Calculated properties

Compound, Symmetry, Method, Remark, Enthalpy of formation [eV/atom]
Zr2HfPbSi2O12, "C2, monoclinic", DFT-LDA, doubtful: it includes the strain energy of another functional's geometry, -2.84
WMoTe4, "Cm, monoclinic", r2SCAN meta-GGA, doubtful: it includes the strain energy of another functional's geometry, -0.19
HgZn2Se3, Imm2, PET-OMAD-S (machine-learned potential), -, -0.51
Zn2As3I, C2/c, PET-MAD-S 1.6 (machine-learned potential), -, -0.32